{"formula": "Zn_4 cluster on β-Si3N4(10-10) with 4.5 NH2 and 4.5 NH groups per nm²", "case": "lowest-energy 2D structure, lying flat", "xc": "r2SCAN+rVV10", "closest Zn···Zn contact within the cluster [Å]": 2.50, "min. distance to a surface nitrogen atom [Å]": 2.17, "total Bader charge of the cluster [e]": 0.01, "cluster-projected net spin moment, Hirshfeld scheme [μ_B]": 0.0, "E_adh (vs. isolated cluster at its as-adsorbed geometry, positive if bound) [eV]": 1.46}
{"formula": "adsorbed Zn cluster of size n = 2 on Al(111)", "case": "lowest-energy 2D structure, lying flat", "xc": "r2SCAN+rVV10", "closest Zn···Zn contact within the cluster [Å]": 2.49, "min. distance to a surface aluminum atom [Å]": 2.60, "cluster-projected net spin moment, Hirshfeld scheme [μ_B]": 0.0, "E_adh (vs. isolated cluster at its as-adsorbed geometry, positive if bound) [eV]": 2.30}
{"formula": "Zn_2 on single-layer MoS2", "case": "lowest-energy 2D structure, lying flat", "xc": "r2SCAN+rVV10", "closest Zn···Zn contact within the cluster [Å]": 2.69, "min. distance to a surface sulfur atom [Å]": 3.00, "total Bader charge of the cluster [e]": 0.28, "cluster-projected net spin moment, Hirshfeld scheme [μ_B]": 0.0, "E_adh (vs. isolated cluster at its as-adsorbed geometry, positive if bound) [eV]": 0.58}
{"formula": "a 5-atom Zn cluster on α-cristobalite SiO2(101) with 4.9 F per nm²", "case": "lowest heaped or upright form", "xc": "r2SCAN+rVV10", "closest Zn···Zn contact within the cluster [Å]": 2.56, "min. distance to a surface fluorine atom [Å]": 3.22, "total Bader charge of the cluster [e]": 0.13, "cluster-projected net spin moment, Hirshfeld scheme [μ_B]": 0.0, "E_adh (vs. isolated cluster at its as-adsorbed geometry, positive if bound) [eV]": 0.45}
{"formula": "supported Zn_6 cluster on a graphene sheet", "case": "lowest-energy 3D or upright configuration", "xc": "r2SCAN+rVV10", "closest Zn···Zn contact within the cluster [Å]": 2.54, "min. distance to a surface carbon atom [Å]": 3.29, "total Bader charge of the cluster [e]": 0.08, "cluster-projected net spin moment, Hirshfeld scheme [μ_B]": 0.0, "E_adh (vs. isolated cluster at its as-adsorbed geometry, positive if bound) [eV]": 0.72}
{"formula": "a 4-atom Zn cluster on bare cubic TaN(100), distorted", "case": "lowest flat-lying form", "xc": "GGA-PBEsol", "remark": "a soft, vacancy-free slab, unlike the real crystal", "closest Zn···Zn contact within the cluster [Å]": 2.47, "min. distance to a surface nitrogen atom [Å]": 2.53, "total Bader charge of the cluster [e]": -0.25, "cluster-projected net spin moment, Hirshfeld scheme [μ_B]": 0.0, "E_adh (vs. isolated cluster at its as-adsorbed geometry, positive if bound) [eV]": 3.64}
{"formula": "adsorbed Zn_3 cluster on the clean (001) surface of C54-type TiSi2", "case": "lowest-energy isomer located, incl. any surface reaction", "xc": "r2SCAN+rVV10", "remark": "it reacts with the surface, and a lower structure may well be missing; the thin slab distorts; the surface is metastable, as it has a lower form", "closest Zn···Zn contact within the cluster [Å]": 2.50, "min. distance to a surface silicon atom [Å]": 2.38, "total Bader charge of the cluster [e]": -0.27, "cluster-projected net spin moment, Hirshfeld scheme [μ_B]": 0.0, "E_adh (vs. isolated cluster at its as-adsorbed geometry, positive if bound) [eV]": 4.85}
{"formula": "adsorbed Zn cluster of size n = 5 on Co(0001)", "case": "lowest-energy 2D structure, lying flat", "xc": "RPBE", "closest Zn···Zn contact within the cluster [Å]": 2.65, "min. distance to a surface cobalt atom [Å]": 2.47, "total Bader charge of the cluster [e]": 0.42, "cluster-projected net spin moment, Hirshfeld scheme [μ_B]": 0.1, "E_adh (vs. isolated cluster at its as-adsorbed geometry, positive if bound) [eV]": 5.24}
{"formula": "cluster of 3 Zn atoms on the bare RuAl(110) surface", "case": "lowest-energy 3D or upright configuration", "xc": "GGA-PBEsol", "closest Zn···Zn contact within the cluster [Å]": 2.54, "min. distance to a surface ruthenium atom [Å]": 2.49, "total Bader charge of the cluster [e]": 0.21, "cluster-projected net spin moment, Hirshfeld scheme [μ_B]": 0.0, "E_adh (vs. isolated cluster at its as-adsorbed geometry, positive if bound) [eV]": 4.34}
{"formula": "cluster of 4 Zn atoms on the bare RuO2(110) surface", "case": "lowest-energy 2D structure, lying flat", "xc": "GGA-PBEsol", "remark": "the slab's magnetism may be an artefact", "closest Zn···Zn contact within the cluster [Å]": 2.49, "min. distance to a surface oxygen atom [Å]": 1.87, "total Bader charge of the cluster [e]": 2.43, "cluster-projected net spin moment, Hirshfeld scheme [μ_B]": 0.0, "E_adh (vs. isolated cluster at its as-adsorbed geometry, positive if bound) [eV]": 6.42}